Simulation summary

With harmonic transition-state theory on r2SCAN+rVV10//rev-vdW-DF2, we obtain for MoBr3* → MoBr2* + Br* on the Mo/Si-terminated (110) surface of tetragonal MoSi2 (remark: the same calculation in rev-vdW-DF2 missed its lab check on barriers; no saddle, and the path may rise further) a 200 °C forward rate constant, log10(k/s⁻¹) of 12.2, a 300 °C forward rate constant, log10(k/s⁻¹) of 12.5, a 400 °C forward rate constant, log10(k/s⁻¹) of 12.7 and a log₁₀(k_−1/s⁻¹), reverse step, per site with θ = 1 for each reacting adsorbate, T = 300 °C of 13.1. With DFT (r2SCAN), we obtain for an added V atom in a-Cu50Zr50 (relaxed from the largest voids, mean over sites) (remark: a learned potential made the glass) a Bader charge of V at the saddle point of the lowest-barrier hop of -0.36 e, a volume of the Bader basin of V at the easiest hop's saddle of 17.4 Å3, a magnetic moment of V at the saddle point of the jump with the lowest migration barrier of 1.80 μB and a nearest-neighbour distance of V at the saddle point of the lowest-barrier hop of 2.45 Å. With r2SCAN molecular dynamics, we obtain for one impact of a neutral 25 eV Ar atom on α-quartz SiO2(0001) with 9.7 geminal silanols per nm², after adding 2.8 HCl per nm² (incident along the normal, on a line that passes 1.88 Å from Cl 2.1 Å above the top and 0.48 Å from H 0.6 Å above the top, slab at 0 K, depths below the host's highest atom, negative above it) (remark: one trajectory, not a mean) a depth of the incident particle at 39 fs of -1.48 Å, a depth of the incident particle at 41.3 fs of -1.31 Å, a depth of the incident particle at 87.5 fs of -0.18 Å, a depth of the incident particle at 157.7 fs of -0.21 Å, a depth of the incident particle at 232.4 fs of -1.15 Å and a depth of the incident particle at 324.6 fs of -2.70 Å. Calculations on the beryllium-germanium pair (Be_Al–Ge_Al) in wurtzite aluminium nitride (#186) (charge +1, spin 1/2, about C1 symmetry, nucleus: Al with 4 N at 1.86 to 1.90 Å, 1.88 Å from the atom with the most spin) with PBEsol on HSE06 geometries (remark: the isotropic part lacks core polarization) yield a ²⁷Al Fermi contact coupling A_iso of -21.9 MHz and a ²⁷Al anisotropic hyperfine constant b (A∥ = a + 2b) of 0.88 MHz. With r2SCAN with a full core hole, we obtain for an O atom (neighbours Ga at 1.82 Å (which has 4 O), Ga at 1.85 Å (4 O), Zn at 2.22 Å (5 O)) in non-crystalline In–Ga–Zn oxide with [In]:[Ga]:[Zn] = 1:4:1 (defect-free, quenched sample 5, 1 eV broadening, energy scale calibrated to ZnO's measured peak) (remark: such values missed their lab check; a learned potential made the glass) a rising-edge energy at 0.25 Mb in the O K-edge absorption spectrum of 532.46 eV, a center of mass of the O K-edge XAS spectrum between 528 and 548 eV of 538.18 eV, a photon energy of the 1st of 3 absorption maxima at the oxygen K edge of 534.0 eV, an energy of the 2nd of 3 peaks in the O K-edge XANES of 535.7 eV and an O K-edge XANES peak position (peak 3 of 3) of 539.8 eV. With DFT-PBEsol, we obtain for the band of the O-H stretch of weakly hydrogen-bonded OH bonded to two Zn (the lower in wavenumber of 2 such; one mode per cell) at the reacting site before the step O-MoO2Cl* + H2O → O-MoO2(OH)* + HCl (earlier: MoO2Cl2 binds at O-H and loses Cl as HCl) on amorphous InGaZnO4 surface model (OH coverage = 6.9 nm⁻²) (1.2 nm² cell) (remark: such values missed their lab check in r2SCAN+rVV10; one small patch, and a learned potential made the glass) a ν̃_harm of 3168 cm^-1. With optB88-vdW//rev-vdW-DF2, we obtain for the reaction HCHO* → CH2* + O* on Mo(110) precovered with 2.9 (CH3)3CN per nm² (1.75 nm² cell) (remark: the same calculation in rev-vdW-DF2 missed its lab check on clean surfaces' barriers) an ETS − EIS, with the adsorbed reactant as initial state of 0.44 eV and a reverse activation barrier from the separately adsorbed products of 2.19 eV. Calculations on P on Ge's site next to Sb on Ge's site in diamond-cubic Ge (Fd-3m) (net spin 0 μB at charge +2 and 1 μB at charge +1) with hybrid DFT (HSE06) (remark: one charge is never the lowest (negative U); the pair isn't bound at some charges) yield a generalised configuration coordinate offset ΔQ between the +2 and +1 charge states of 2.58 amu^½ Å and a max. atomic displacement, +2/+1 of 0.21 Å. Calculations on the gas-phase proton-transfer reaction SiHCl3 + CH3C(O)OH → SiCl3OC(CH3)(O) + H2 with PBE0-D3(BJ)//ωB97X-D3(BJ) yield a reaction enthalpy ΔHr (298 K) of -68.8 kJ mol⁻¹. With DFT (r2SCAN), we obtain for an O atom (neighbours Zn at 1.90 Å (which has 4 O), Zn at 1.91 Å (5 O), In at 2.01 Å (4 O); 1.8 Å from the defect) at an O vacancy with one H 4.0 Å away (charge -1; as H on metal; the missing O was bonded to 2 In and 2 Zn; the metals nearest to the vacant site are Ga at 1.6 Å, In at 1.6 Å, Zn at 2.1 Å, Ga at 3.2 Å and Zn at 3.4 Å) in non-crystalline In–Ga–Zn oxide with [In]:[Ga]:[Zn] = 3:1:1 (remark: such values missed their lab check; a learned potential made the glass; it may ionize in a larger cell; metals trap two of the electrons, and in HSE06 such forms are almost never as stable as charge +1) a ¹⁷O quadrupolar coupling constant C_Q of 5.26 MHz and an EFG asymmetry parameter η of 0.15. Calculations on the etch step *GeBr3 + HBr(g) → *GeBr3-Br + H (on 1 O) (HBr splitting its H-Br bond; once the site has reacted with 3 HBr) on bare (110) surface of rutile GeO2 (1.07 nm² cell) with HSE06-D3(BJ)//r2SCAN+rVV10 (remark: sensitive to the slab's thickness) yield a calculated E_gap (thin slab, incl. surface states, before reaction) of 3.09 eV, a vacuum-aligned HOMO level of the starting slab of -8.18 eV and an E_LUMO − E_vac of the slab before reaction of -5.10 eV. With RPBE//rev-vdW-DF2, we obtain for H2O2 on CH2CHCH2-precovered Rh(111) (3.0 CH2CHCH2/nm²) (1.01 nm² cell) (remark: the same calculation in rev-vdW-DF2 missed its lab check on clean surfaces; an adsorbed state may be short-lived) a weakening of adsorption relative to the clean surface (positive if weaker) of 0.29 eV. With DD-PBE0 on HSE06 geometries, we obtain for a substitutional hafnium impurity at the gallium site (Hf_Ga) in zinc-blende gallium(III) phosphide (charge 0, spin 1/2, about D2 symmetry, nucleus: P with 4 Ga at 2.35 to 2.36 Å, 5.99 Å from the atom with the most spin, mean of 4 alike) a ∫(ρ↑ − ρ↓) dV over the atom's Voronoi cell of 0.007 electrons. With CCSD(T)//ωB97X-D3(BJ), we obtain for the gas-phase dissociation ZnCl2(NCMe) → ZnCl2 + MeCN (NCMe: acetonitrile) (remark: not checked against measurements) a BDE(0 K) of 0.66 eV. With hybrid DFT (HSE06), we obtain for the gallium-vacancy pair (Ga_Ti–V_O) in rutile (titania) (charge 0, spin 1/2, about C1 symmetry, nucleus: O with 3 Ti at 1.86 to 2.01 Å, 2.01 Å from the atom with the most spin) (remark: the defect's images may have set the spin's place) an isotropic ¹⁷O hyperfine constant A_iso of 6.36 MHz, an anisotropic ¹⁷O hyperfine coupling constant b (A∥ = a + 2b) of -2.82 MHz, a ∫(ρ↑ − ρ↓) dV over the atom's Voronoi cell of 0.014 electrons, an integrated s spin density inside the atomic PAW sphere of -0.001 electrons and a p-orbital spin population in the atom's PAW sphere of -0.009 electrons. Calculations on a Si dangling bond (backed by three Si) with added OH near the HfSiO4/Si(001) interface (0.7 Å into the Si from interface 1, the upper (001) face of Si against HfSiO4) with hybrid DFT (HSE06) (remark: one site in one model; shallow levels aren't counted; a lower structure may be missing; its depth differs with its charge) yield a q for all EF within the Si band gap of 0.00 e. Calculations on an adsorbed silver cluster of 4 atoms on single-layer MoSe2 (unreacted with the surface) with DFT-PBEsol (remark: the same calculation in r2SCAN+rVV10 missed its lab check) yield an E_upright/heaped − E_flat of -0.20 eV. Calculations on an O atom (bonded to 1 Ga and 2 Zn; 1.73 Å from the defect) at interstitial H (charge -1; as a hydroxyl; nearest metals Zn at 2.2 Å, Zn at 2.3 Å, Ga at 2.4 Å, Ga at 2.5 Å and Zn at 2.6 Å) in amorphous GaZnO_x (Ga/Zn = 1/1) with HSE06 on r2SCAN geometries (remark: such values missed their lab check; a learned potential made the glass; metals trap two of the electrons; includes a lasting rearrangement of the glass) yield a ¹⁷O quadrupolar coupling constant C_Q of 5.89 MHz. With r2SCAN+rVV10, we obtain for Si_2O≡Si dangling bond near the Si(001)/HfO2 interface (0.4 Å into the Si from interface 1, the upper (001) face of Si against HfO2, total charge 0, reaction: Si• + HCl → Si-Cl + H) (remark: one path at one site in one model; the released atom ends up bonded, not free; a doubtful saddle; no saddle lies above both ends; more than one step, with one saddle converged; the path dips below its end; the products have a lower arrangement; not checked against measurements) an Ea,rev of 0.88 eV. Calculations on an ordered monolayer of C6H6O (R-OH → RO* + ½ H2, R = phenyl) on (111) face of bare iridium with rev-vdW-DF2 (remark: not checked against measurements; a thicker slab probably binds a little more strongly; a small difference, which magnifies errors) yield an energy change per molecule added on taking the packing density from 4.49 to 5.24 per nm² (negative if energy is released) of 0.4 eV. Calculations on an O atom (bonded to 3 Hf at 2.02 to 2.07 Å; 5.0 Å from the defect's centre; 4.8 Å into the amorphous HfO2 from the other interface) at an O vacancy (charge 0; 4.2 Å into the amorphous HfO2 from the interface) in a stack of amorphous HfO2 on monolayer MoS2 with HSE06 ΔSCF on HSE06+D3(BJ) geometries (remark: atoms' shifts narrowly missed their lab check; one small model of the interface) yield an O 1s BE shift (reference: mean peak position inside the amorphous HfO2, defect absent) of 0.28 eV. Calculations on an O atom (of a hydroxyl; neighbours Ga at 1.87 Å (which has 4 O), Ga at 1.98 Å (5 O); H at 0.967 Å; 0.97 Å from the defect) at interstitial H (charge +1; as a hydroxyl; nearest metals Ga at 2.4 Å, Ga at 2.4 Å, Ga at 2.8 Å, Ga at 3.0 Å and Ga at 3.3 Å) in a-Ga2O3 with DFT (r2SCAN) (remark: not checked against measurements; a learned potential made the glass; without the cell's charged background, about 0.2 eV higher per unit of positive charge; with the core hole its sign may differ) yield an initial-state ΔBE(O 1s) vs. the O mean in the defect-free film of 1.04 eV and an initial-state chemical shift of the O 1s XPS binding energy from the same atom's defect-free value of 1.58 eV. With RPBE//rev-vdW-DF2, we obtain for the reaction RuCp2(g) + 25/3 O3(g) → Ru(s) + 10 CO2(g) + 5 H2O(g) (remark: this method missed its lab check, putting depositions too far uphill) a ΔE_rxn (electronic) of -64.14 eV, a reaction free energy ΔG(T = 200 °C, pi = 1 bar for each gas) of -67.52 eV, a reaction free energy ΔG(T = 300 °C, pi = 1 bar for each gas) of -68.32 eV and a reaction free energy ΔG(T = 400 °C, pi = 1 bar for each gas) of -69.11 eV. With ωB97M-V//ωB97X-D3(BJ), we obtain for the gas-phase dissociative electron attachment e⁻ + Ti(OMe)3(OSiMe3) → Ti(OMe)2(OSiMe3) + OCH3⁻ (remark: not checked against measurements) a thermochemical threshold Eth(0 K) of 2.42 eV.